Calculated properties

According to AM05, Al2InGa3AsN5 (#143) (remark: doubtful: it includes the strain energy of another functional's geometry) has an Al2InGa3As6–Al2InGa3N6 mixing energy (P31m endmembers as reference) of 113.2 meV per atom. According to PBE, TiGeAs2O (#4) has a highest Γ-point phonon frequency of the simulation cell of 705.2 1/cm and a mh* (harmonic average over directions) of 1.014 m_0. At the PBEsol+SOC level, SrAlGe (#187) shows a N(E) within ~0.2 eV of EF of 0.425 states/eV per atom and an avg. Fermi velocity vF of 5.926 10⁵ m/s. At the r²SCAN level, barium incorporated on the lanthanum sublattice in LaPt5 (#191) (16.7% Ba) shows a N(E) within ~0.4 eV of EF of 0.616 states/eV per atom. At the LDA level, the (100) surface of rutile VO2 (P42/mnm) (9.2 Å film) shows a magnetic moment of 0.3 μ_B/atom. At the PBE level, Cl substituting for O (site 3 of 3) in Ta2O5 (Cmmm) (1 in 20) shows a lattice constant a of 3.894 angstrom, a cell parameter along the b axis of 13.54 angstrom, a lattice parameter c of 3.865 angstrom, an average bond length at the dopant site (2 nearest neighbors) of 2.476 angstrom and a relative change in volume per atom of 2.985 %. Measurements on SnO (P4/nmm) find an ionisation energy of 4.65 eV (film, p-type, measured in air, photoelectron spectroscopy in air). According to r2SCAN+rVV10, a two-dimensional crystal of α-tin monoxide (#129) (4 layers) has an ionization potential (IP) of 4.3 eV. At the PET-OMAD-S (machine-learned potential) level, ordered In0.25Ga0.5Al0.25Sb0.5As0.5 (#8) shows a polycrystalline shear modulus in the Voigt-Reuss-Hill approximation of 28.09 GPa, a modulus of elasticity (Hill average) of 71.57 GPa, a highest Γ-point phonon frequency of the simulation cell of 345.4 1/cm, an InGa2AlSb4–InGa2AlAs4 mixing energy (Cm endmembers as reference) of 17.02 meV per atom, a Voigt-Reuss-Hill Poisson ratio ν_VRH of 0.274 and a hardness (Vickers, empirical estimate) of 4.242 GPa.